Computed values

ruarsite (RuAsS) in P21/c, at 600 K by DFT-r2SCAN -> frequency at 50% cumulative lattice thermal conductivity for 100 nm grains 115 cm^-1, frequency at 90% cumulative lattice thermal conductivity for 100 nm grains 195 cm^-1
PrInO3 in Pnma, at 300 K by DFT-r2SCAN -> frequency at 50% cumulative lattice thermal conductivity for 100 nm grains 67 cm^-1, frequency at 90% cumulative lattice thermal conductivity for 100 nm grains 319 cm^-1
1T-Gd₂CCl₂, evaluated at temperature T = 300 K by r2SCAN+rVV10 -> frequency at 50% cumulative lattice thermal conductivity for 100 nm grains 69 cm^-1, frequency at 90% cumulative lattice thermal conductivity for 100 nm grains 178 cm^-1
orthorhombic NiPtO₄ in Cmmm, no. 65, evaluated at temperature T = 300 K by r2SCAN+U -> frequency at 50% cumulative lattice thermal conductivity for 100 nm grains 131 cm^-1, frequency at 90% cumulative lattice thermal conductivity for 100 nm grains 259 cm^-1